DFT-r2SCAN predicts that Sn7Cl2F12 (P-6) has a per-atom electron population of the occupied F(2p) states of 5.6 and an occupied F 2p band center relative to the valence band maximum of -4.46 eV.

DFT-r2SCAN predicts that Sr2Pt4CuSn3 (P-4m2) has a per-atom electron population of the occupied Pt(5d) states of 9.2, a DOS-weighted average of E − E_F over occupied Pt 5d states of -3.31 eV, a per-atom electron population of the occupied Cu(3d) states of 9.8, a DOS-weighted average of E − E_F over occupied Cu 3d states of -2.28 eV, a per-atom electron population of the occupied Sn(5s) states of 1.5 and a DOS-weighted average of E − E_F over occupied Sn 5s states of -7.87 eV.

r2SCAN+U+rVV10 predicts that TlMnFeCl6 (P312) has a per-atom electron population of the occupied Tl(6s) states of 2.0, an occupied Tl 6s band center relative to the valence band maximum of -3.17 eV, a per-atom electron population of the occupied Tl(6p) states of 0.7, a per-atom electron population of the occupied Mn(3d) states of 5.2, an occupied Mn 3d band center relative to the valence band maximum of -2.92 eV and a per-atom electron population of the occupied Fe(3d) states of 5.8.

r2SCAN+rVV10 gives Ba3InN (P-1) a per-atom electron population of the occupied N(2p) states of 4.7 and a DOS-weighted average of E − E_F over occupied N 2p states of -1.88 eV.